Simulation summary

With r2SCAN+rVV10, we obtain for the band of the O-H stretch of weakly hydrogen-bonded OH bonded to Si (mixed with the O-H stretch of weakly hydrogen-bonded OH bonded to La and Si; one mode per cell) at the reacting site after the step La-O-H* + Hf(NMe2)4 → La-O-Hf(NMe2)3* + HNMe2 (earlier: LaCp3 binds at O-H and loses Cp as CpH, then H2O replaces the grafted group's Cp with OH, releasing CpH (twice)) on α-cristobalite SiO2(101) with a single-silanol density of 4.9 nm⁻² (1.6 nm² supercell) (remark: such values missed their lab check in r2SCAN+rVV10; other bonds also changed, which the equation doesn't show; the product may have lower forms; rough for a hydrogen-bonded group) a Morse estimate of the anharmonic vibrational wave number of 3492 cm^-1.